First-principles data

At the r²SCAN+rVV10//rev-vdW-DF2 level, the reaction Si(CH3)(OC(CH3)(CHC(CH3)(O)))* → acac* + SiCH3* on Mo(110) (acac: acetylacetonate) (remark: the same calculation in rev-vdW-DF2 missed its lab check) shows an activation barrier from the adsorbed reactant of 0.06 eV.

According to rev-vdW-DF2, the surface step SiH3OC(CH3)(CHC(CH3)(O))* → SiH2OC(CH3)(CHC(CH3)(O))* + H* on the Si-terminated NiSi2(111) surface (remark: this method missed its lab check; a lower, chelated state may have been missed) has an activation barrier from the adsorbed reactant of 0.76 eV.

According to optB88-vdW//rev-vdW-DF2, RhCl2(a) → RhCl(a) + Cl(a) on the Rh(111) surface with a preadsorbed silicon density of 15.9 atoms/nm² (1.01 nm² cell) (remark: the same calculation in rev-vdW-DF2 missed its lab check on clean surfaces' barriers; a bond is so stretched that an adsorbate may be little more than its pieces) has an activation barrier from the adsorbed reactant of 0.35 eV.

According to optB88-vdW//rev-vdW-DF2, scission of surface-bound SiClCH3 into surface-bound CH3 and SiCl on Co(0001) (remark: the same calculation in rev-vdW-DF2 missed its lab check) has an activation barrier from the adsorbed reactant of 0.88 eV.

According to RPBE//rev-vdW-DF2, N2H4* decomposition to 2 NH2* on the (0001) surface of ruthenium already carrying 1.9 cyclopentadienyl (Cp) groups per square nanometer (1.59 nm² cell) has an activation barrier from the adsorbed reactant of 0.20 eV and a reverse activation barrier from the separately adsorbed products of 2.04 eV.

According to RPBE//rev-vdW-DF2, the surface dissociation step C2H6(ad) → 2 CH3(ad) on iridium(211) (remark: the reactant is unbound in this method, so this means little) has an activation barrier from the adsorbed reactant of 1.62 eV.

According to rev-vdW-DF2, the dissociation of CH3F* into CH3* and F* on N-terminated ε-TaN(10-11) (remark: this method missed its lab check; a structure isn't fully relaxed) has an activation barrier from the adsorbed reactant of 0.36 eV and an energy of the transition state relative to the gas-phase reactant of -0.47 eV.

At the optB88-vdW//rev-vdW-DF2 level, the reaction AlH(N(CH3)3)* → Al(N(CH3)3)* + H* on Al/Sc-terminated Al3Sc(111) (remark: the same calculation in rev-vdW-DF2 missed its lab check) shows an activation barrier from the adsorbed reactant of 0.33 eV.